DFT results

The (010) surface of orthorhombic HfZrGe2 (space group Pmc21) (16.0-Å-thick slab) was studied in v2-sregTM, where its density of states within about 0.2 eV of the Fermi energy equals 0.625 states/eV per atom. The neutral oxygen vacancy (site 2 of 6) in rhombohedral Cd3InAlO6 (space group R3m) (33-atom supercell, elemental reference states) was studied in DFT-r2SCAN, where its formation energy E_f equals 2.54 eV. The (010) surface of Sc2InN3 (space group C2/c) (9.6 Å film) was studied in DFT-PBEsol, where its computed min. direct gap equals 0.482 eV. rhombohedral FeIr2Pd (space group R3m) was studied in MACE-MPA-0 (machine-learned potential), where its E_f equals -0.01 eV atom⁻¹. The (101) surface of tetragonal VPd3Cu2 (space group P4/mmm) (13.2-Å-thick slab) was studied in PET-MAD-S 1.6 (machine-learned potential), where its specific surface energy equals 1.94 J/m2. monoclinic IrBiSb (space group P21/c) was studied in SevenNet-0 (machine-learned potential), where its cell volume per atom equals 24.3 Å3/atom. The (11-20) surface of rhombohedral CdGaSbTe (space group R3m) (6.6-Å-thick slab) was studied in HSE12s, where its IP equals 5.37 eV. Within DFT-HSE06, a neutral Ga vacancy in TiRhPdGa (space group I-4m2) (32-atom cell, from the pure elements) (remark: doubtful: it includes the strain energy of another functional's geometry) is found to have a formation energy E_f of 2.69 eV. Within DFT-HSE06, In12Se3S (space group R-3m) is found to have a cell volume per atom of 26.7 Å3/atom. Within BEEF-vdW, CaHf2Ir2 (space group I4/mmm) is found to have a density of states within about 0.4 eV of the Fermi energy of 0.605 states/eV per atom. The (100) surface of tetragonal BeCd3Te4 (space group I-42m) (6.3-Å-thick slab) was studied in DFT-HSE06, where its IP equals 5.60 eV. SiCO4 (space group P1) was studied in mBJ (remark: doubtful), where its orientationally averaged effective hole mass (harmonic average) equals 5.657 m_e. Within DFT-HSE06, an antimony-on-bismuth substitution in hexagonal Ti4SnBiN2 (space group P-6m2) (on 1 of 4 sublattice sites) is found to have a substitution energy of -0.70 eV. Within MACE-MPA-0 (machine-learned potential), the (11-20) surface of UHg2 (space group P6/mmm) (12.7 Å film) is found to have a specific surface energy of 0.72 J/m2. Within DFT-PBEsol, the (110) surface of cubic CsLiSeO4 (space group F-43m) (14.4-Å-thick slab) is found to have a computed min. direct gap of 3.566 eV. Within DFT-r2SCAN, a bromine-on-carbon substitution (site 1 of 7) in 21R-SiC (with 3.57% bromine) is found to have an a of 3.106 Å, a unit-cell edge length c of 53.47 Å, a ⟨dNN⟩ (dopant site, 4-fold coordination) of 2.418 Å and a volumetric strain based on volume per atom of 2.908 %. The (110) surface of cubic RbBaHgBi (space group F-43m) (5.9-Å-thick slab) was studied in MS-PBEl, where its EA equals 1.72 eV. orthorhombic RuAl6 (space group Cmcm) was studied in PBEsol+DMFT, where its maximum dynamically screened moment of a d shell in the paramagnetic state equals 0.020 μ_B and its maximum equal-time d-shell moment equals 1.362 μ_B. Within DFT-HSE06, the (10-10) surface of Ti10Sn7 (space group P-31m) (14.1 Å film) is found to have a computed bandgap of 0.00 eV. Within DFT-HSE06, the (100) surface of monoclinic Pd3Zn2O8 (space group C2/m) (9.4-Å-thick slab) is found to have an EA of 4.78 eV. Within DFT-PBEsol, Li2AlGaSeTe3 (space group P1) is found to have a ρ of 4.273 g/cm3, an average nearest-neighbor distance of 2.525 Å, an a of 6.169 Å, a lattice parameter b of 6.290 Å, a unit-cell edge length c of 7.170 Å and a mean separation ⟨d⟩ between aluminum and its 4 closest neighbors of 2.565 Å. Within DFT (LDA), LaIr4Ge6 (space group I-42m) is found to have a computed bandgap of 0.00 eV. Within MGGAC, rhombohedral CrRu2Sn (space group R-3m) is found to have a largest on-site spin moment of 2.725 μ_B. Within rMS-RPBEl, tetragonal YbRu2P2 (space group I4/mmm) is found to have a density of states within about 0.4 eV of the Fermi energy of 0.319 states/eV per atom.